Computed values

compound  space group  case  functional  remark  result
CaMg14Hf  P-6m2  Sn substituting for Mg (next to 2 Ca and 10 Mg), 1 in 28  HSE06 hybrid DFT  -  density of states N(E) averaged over approximately EF ± 0.4 eV 0.433 states/eV per atom
AgSr2O2Br  R-3m, #166  (11-20) slab, 6.0 Å film  r2SCAN meta-GGA  -  specific surface energy 0.7 J/m²
CoIrMnGe  F-43m, #216  -  PBEsol+DMFT  -  long-time d-shell moment in the paramagnet (maximum over sites) 3.553 μ_B; instantaneous d-shell moment (maximum over sites) 3.711 μ_B
Zn2MgS3  Cmc2_1, #36  (100) slab, 11.6 Å film  r2SCAN meta-GGA  -  electron affinity χ 3.3 eV
Al3Mo4  I4/mmm, #139  Ga_Al defect (next to 8 Al and 6 Mo), 1 in 15  DFT (PBEsol)  -  energy of substitution 0.2 eV
Al2Ga4N5P  Cm, #8  -  ωB97X  -  theoretical largest gap near EF 5.783 eV; theoretical ε(lowest unoccupied) − ε(highest occupied) 5.783 eV
KInH  R-3m  neutral Kr interstitial, 24-atom cell  r2SCAN meta-GGA  -  maximum atomic displacement in the host lattice 0.084 Å
MoTi2HfN4  P2/m, #10  -  r2SCAN meta-GGA  -  theoretical band gap Eg 0.0 eV
RbKZn2P2  P-3m1  (11-20) surface, 10.1 Å film  HSE12  doubtful: it includes the strain energy of another functional's geometry  specific surface energy 0.5 J/m²
MnScCsBr6  P312, #149  (11-20) slab, 6.8 Å film  PBEsol+DMFT  -  long-time d-shell moment in the paramagnet (maximum over sites) 4.859 μ_B; instantaneous d-shell moment (maximum over sites) 4.873 μ_B
Ta2MgN4  Cmcm, #63  V_Ta (q = 0) defect, 42-atom cell  HSE06 hybrid DFT  doubtful  net μ_spin per cell 5 μ_B
Pt9Ca2Sr  R-3m, #166  Ta_Sr defect, 1 in 4  vdW-DF2  -  density of states N(E) averaged over approximately EF ± 0.4 eV 0.587 states/eV per atom
GaHgZnNaO4  I-4, #82  -  r2SCAN meta-GGA  -  directional harmonic mean hole mass ⟨1/mh*⟩⁻¹ 0.633 m0; NaHg2GaO4–NaZn2GaO4 mixing energy (I-42m endmembers as reference) -15.02 meV/atom
Al5RhIr4  P4/mmm, #123  (110) slab, 4.2 Å film  HSE06 hybrid DFT  doubtful  work function 5.0 eV
MnRuP4  P2/m  -  DFT (PBEsol)  -  net magnetic moment μ 0.2 μB per atom
Ag3AuSc2  P4mm, #99  Cd_Ag defect (next to 5 Ag and 5 Sc), 1 in 12  HSE06 hybrid DFT  -  density of states N(E) averaged over approximately EF ± 0.4 eV 0.293 states/eV per atom
Mo2WS6  Cm, #8  two-dimensional (2D) nanosheet, 1 layer  HSE06+D3(BJ)  -  electron affinity χ 4.2 eV
La2CaAs2  P4/mbm, #127  (100) slab, 4.0 Å film  r2SCAN+D3(BJ)  -  density of states N(E) averaged over approximately EF ± 0.2 eV 1.305 states/eV per atom
Fe5CoNi4  P4/m  -  HISS  -  theoretical band gap Eg 0.0 eV
thortveitite-type Sc2Si2O7  -  -  BEEF-vdW  -  theoretical largest gap near EF 4.418 eV; theoretical ε(lowest unoccupied) − ε(highest occupied) 4.418 eV
Pt3Sc2Ca  P4/mmm, #123  Ni_Pt defect (14-fold site), 1 in 12  BEEF-vdW  -  density of states N(E) averaged over approximately EF ± 0.4 eV 0.546 states/eV per atom
CoIrFe4Si2  P-4m2, #115  Sn_Si defect, 1 in 8  vdW-DF-cx  doubtful: it includes the strain energy of another functional's geometry  energy of substitution 1.8 eV
Mn6BGe2  P31m  neutral Ge vacancy, 27-atom cell, from the pure elements  HSE06 hybrid DFT  doubtful: it includes the strain energy of another functional's geometry  E_form 1.2 eV
SnPt3  P6_3/mmc, #194  (0001) slab, 9.2 Å film  TASK  -  theoretical band gap Eg 0.0 eV